{"compound": "diamond cubic Si", "space_group": "Fd-3m", "system": "As on Si's site next to interstitial C, charge -1, Cs symmetry", "method": "PBEsol at r2SCAN's lattice", "average distance between the defect C and its 2 neighbouring Si atoms in a supercell of 64 lattice sites sampled at a single k-point [angstrom]": 1.814}
{"compound": "zinc-blende SiGe", "space_group": "F-43m", "system": "interstitial C, an ordered alloy, charge 0, C2v symmetry", "method": "DFT (r2SCAN)", "average distance between the defect C and its 2 neighbouring Si atoms in a supercell of 64 lattice sites sampled at a single k-point [angstrom]": 1.785, "total spin magnetic moment [Bohr magnetons]": 0}